Calculated properties

tetragonal Ta2NbC3 (001) surface (space group I4/mmm, tetragonal), 20.0 Å slab / PBEsol / electron work function 3.84 eV
tetragonal Co2Sb (100) surface (space group P4/nmm, tetragonal), 7.4 Å slab / PBEsol / mean nearest-neighbour distance 2.432 Å / slab thickness between the outermost nuclei 5.721 Å / shortest interatomic contact 2.341 Å